First-principles data

r2SCAN-D4//ωB97X-D3(BJ) run on reaction Pd(OAc)2(g) + e⁻ → Pd(OAc)⁺(g) + OAc⁻(g) + e⁻ (remark: not checked against measurements) finished: E_th (thermochemical, 0 K) = 9.01 eV
ωB97M-V//ωB97X-D3(BJ) run on F⁻ production by DEA to gas-phase SiF2(NH2)2 with SiF(NH2)2 as the neutral fragment (remark: not checked against measurements) finished: E_th (thermochemical, 0 K) = 3.77 eV
ωB97M-V//ωB97X-D3(BJ) run on Cl⁻ production by DEA to gas-phase CoClBr2 with CoBr2 as the neutral fragment (remark: not checked against measurements) finished: E_th (thermochemical, 0 K) = -1.94 eV
B2GP-PLYP-D3(BJ)//ωB97X-D3(BJ) run on electron-induced breakup of a free Al(CF3)Cl2 molecule into structurally rearranged Al(CF3)Cl⁺, a neutral chlorine atom and 2 outgoing electrons (remark: not checked against measurements) finished: E_th (thermochemical, 0 K) = 11.30 eV
PBE0-D3(BJ)//ωB97X-D3(BJ) run on gas-phase dissociative electron attachment e⁻ + SnCl(OEt) → Sn(OEt) + Cl⁻ (remark: not checked against measurements) finished: E_th (thermochemical, 0 K) = 0.64 eV
ωB97M-V//ωB97X-D3(BJ) run on gas-phase dissociative electron attachment e⁻ + TaCl4(NEtMe) → TaCl3(NEtMe)⁻ + Cl (remark: not checked against measurements; a ground state's spin is unsure; spin-contaminated) finished: E_th (thermochemical, 0 K) = 2.58 eV
ωB97M-V//ωB97X-D3(BJ) run on ionizing collision of an electron with a free AsF4 molecule producing AsF3 + F⁺ + 2e (remark: not checked against measurements) finished: E_th (thermochemical, 0 K) = 18.86 eV
ωB97M-V//ωB97X-D3(BJ) run on gas-phase dissociative ionization e⁻ + GaCl2(NEt2) → GaCl2⁺ + NEt2 + 2 e⁻ (remark: not checked against measurements) finished: E_th (thermochemical, 0 K) = 11.23 eV
CCSD(T)//ωB97X-D3(BJ) run on the gas-phase dissociative ionization e⁻ + Ga(allyl)2 → Ga(allyl) + allyl⁺ + 2 e⁻ (remark: not checked against measurements) finished: E_th (thermochemical, 0 K) = 8.73 eV
CCSD(T)//ωB97X-D3(BJ) run on dissociative ionization of gas-phase CaCl2 by electron impact to give CaCl⁺ + Cl + 2e⁻ (remark: not checked against measurements) finished: E_th (thermochemical, 0 K) = 10.98 eV
ωB97M-V//ωB97X-D3(BJ) run on gas-phase ion-pair formation e⁻ + SbH2(OMe) → SbH(OMe)⁺ + H⁻ + e⁻ (remark: not checked against measurements) finished: E_th (thermochemical, 0 K) = 9.68 eV
ωB97M-V//ωB97X-D3(BJ) run on gas-phase dissociative ionization e⁻ + Rh(Me-amd) → Rh + Me-amd⁺ (rearranged) + 2 e⁻, Me-amd: N,N'-dimethylacetamidinato (remark: not checked against measurements; a ground state's spin is unsure; an atom's spin-orbit lowering may be too small) finished: E_th (thermochemical, 0 K) = 11.19 eV